DFT results

When an O atom (bonded to H and C, and to Hf of the surface) of intact adsorbed EtOH on (-111) face of monoclinic-phase HfO2 hydroxylated to 2.3 terminal and 2.3 bridging OH nm⁻² with 2.3 coadsorbed H2O nm⁻² (coverage 0.76 per nm²) is calculated with PBEsol ΔSCF on r2SCAN+rVV10 geometries (remark: its lab check passed, but had no case like this), the binding energy E_b of the oxygen 1s level with respect to the vacuum level of the surface without adsorbates (calibrated to one measured line) is 538.37 eV and the O 1s BE shift from the substrate signal is 3.48 eV.
We ran r2SCAN+rVV10 on the band of the O-H stretch of hydrogen-bonded OH bonded to Si (the lower in wavenumber of 2 such; one mode per cell) at the reacting site before the step (O)2Hf(NEtMe)2* + H2O → (O)2Hf(NEtMe)(OH)* + HNEtMe (earlier: Hf(NEtMe)4 binds at O-H and loses NEtMe as HNEtMe, then the grafted group loses NEtMe as HNEtMe to another O-H) on amorphous SiO2 with 4.1 OH per nm² (1.5 nm² cell) (remark: not checked against measurements; one small patch, and a learned potential made the glass) and found that its I_IR per cell (E ⊥ surface) is 0.5 km/mol.